| Formula | Space group | Method | Splitting of the top two valence bands [eV] |
|---|---|---|---|
| C$_{12}$H$_{10}$BrN$_{3}$O$_{2}$S | #2 | r²SCAN+rVV10 | 0.20 |
| RbLaGe$_{2}$Cl$_{8}$ | #2 | r²SCAN+rVV10 | 0.01 |
| O1-NiO2 | P-3m1 | r²SCAN+U+rVV10 | 0.59 |
| cesium thallium niobium sulfide CsTl$_{2}$NbS$_{4}$ | #121 | r²SCAN+rVV10 | 0.24 |
| C$_{3}$H$_{2}$Cl$_{3}$N$_{3}$ | #14 | r²SCAN+rVV10 | 0.00 |
| BeP | C2/m | r2SCAN | 0.44 |
| La$_{2}$(C$_{3}$H$_{2}$O$_{6}$)$_{3}$·6H$_{2}$O | #155 | r²SCAN+rVV10 | 0.00 |
| Sr$_{2}$Bi$_{2}$O$_{2}$Se$_{3}$ | #12 | r2SCAN | 1.12 |
| gallium vanadium oxide GaVO$_{4}$ | #63 | r2SCAN | 0.31 |
| C$_{8}$H$_{6}$O$_{4}$ | #14 | r²SCAN+rVV10 | 0.00 |
| sodium barium strontium bromide Na$_{2}$BaSrBr$_{6}$ | #146 | r²SCAN+rVV10 | 0.01 |
| Na$_{4}$(BrO$_{3}$)(ClO$_{3}$)$_{3}$ | #146 | r2SCAN | 0.01 |